ordered Mg$_{0.25}$Zn$_{0.75}$Se [P3m1, trigonal]
functional: DFT (PBEsol)
remark: without LO-TO splitting
top optical phonon: 317 cm-1

TaPt [Pm-3m, cubic]
functional: MS2
volume: 16 Å³/atom

SrPb4Se4S [Immm], -1% biaxial strain in the (100) plane
functional: DFT (PBEsol)
mean electron mass: 0.25 m_e

TaMo$_2$ [Fd-3m, cubic]
functional: rev-vdW-DF2+SOC
density of states within about 0.2 eV of the Fermi level: 1.086 states/eV per atom

Ga$_3$Al$_2$N$_2$Sb$_3$ [Cm, monoclinic], lattice fixed to that of Ga$_3$Al$_2$N$_2$As$_3$
functional: DFT (r2SCAN)
mean distance to the nearest neighbour: 2.076 Å
mean distance from the Sb site to its 4 nearest neighbours: 2.512 Å

LaLuH$_2$O$_2$S$_2$ [Pm, monoclinic]
functional: DFT (r2SCAN)
energy of formation: -2.2 eV/atom

Fe2NiB [I-4], +0.5% uniaxial strain along [001]
functional: DFT (PBEsol)
net moment: 1.0 μB/atom

Cs$_2$PdCdBr$_6$ [I4/mmm, tetragonal]
functional: DFT (PBEsol)
onset of strong absorption (10 per μm): 0.821 eV
refractive index at 589 nm: 2.078
extinction coefficient at 589 nm: 1.047
refractive index at 193 nm: 2.175
extinction coefficient at 193 nm: 0.720